DFT results

Ca2PdCu2 [Immm] | r²SCAN | absolute value of the nuclear quadrupole coupling constant of palladium 162 MHz | highest Pd NQR frequency 48.4 MHz | main component Vzz of the EFG tensor at Cu 6.61 ×10²¹ V/m² | asymmetry parameter of the electric field gradient at Cu 0.12 | absolute value of the nuclear quadrupole coupling constant of copper 35.2 MHz | highest Cu NQR frequency 17.6 MHz
monoclinic Ac₅Zr₂O₁₂ [C2/m] | r²SCAN | N(EF) including spin-orbit coupling 0.56 per eV per atom